DFT results

BLYP run on Sr9PN5 [Cm] (remark: doubtful: it includes the strain energy of another functional's geometry) finished: E_mix (ref. Sr3N2 and Sr3P2, both C2/m) = 20.88 meV per atom
PBEsol run on Sr9P5N [Cm, monoclinic] (remark: doubtful: the cell and its end members may not have kept one structure) finished: E_mix (ref. Sr3N2 and Sr3P2, both C2/m) = 42.07 meV per atom
r2SCAN run on Sr3PN [Cm, monoclinic] (remark: doubtful: the cell and its end members may not have kept one structure) finished: E_mix (ref. Sr3N2 and Sr3P2, both C2/m) = 97.61 meV per atom